Crystal	Symmetry	System	Method	Remark	Vertical emission energy if radiative (hole capture at charge -3) [eV]
monoclinic HfO2	P21/c	interstitial B, net spin 1 μB at charge -2 and 0 μB at charge -3, in a metastable form at charge -3	HISS	one charge is never the lowest (negative U); the host also self-traps holes; such values missed their lab check	4.45